Computed values

| Compound | Symmetry | Theory | Remark | Result |
|---|---|---|---|---|
| GaO3Sc | Pm-3m | MACE-MPA-0 (machine-learned potential) | - | elastic stiffness coefficient c11 218.5 GPa; elastic stiffness coefficient c12 37.55 GPa; elastic stiffness coefficient c44 -0.03 GPa |
| Mg5S2Se2Te | I-4m2 | optB88-vdW | without LO-TO splitting | highest optical phonon frequency at Γ 355 cm^-1 |